Computed values

According to HSE06 ΔSCF on r²SCAN+rVV10 geometries, a C atom (in C7H11Ru; bonded to 3 H and C; one of 2 alike) of the adsorbed product of the step O-H* + Ru(EtCp)(dmpd) → O-Ru(dmpd)* + EtCpH (dmpd = 2,4-dimethylpentadienyl) on α-cristobalite SiO2(101) with 4.9 single silanols per nm² (coverage 0.61 per nm²) (remark: not checked against measurements; the product may have lower forms) has a core-level C 1s binding-energy shift (relative to C bonded to 3 H and C in gaseous Ru(EtCp)(dmpd), 1.52 Å from its heavy neighbour) of 0.33 eV.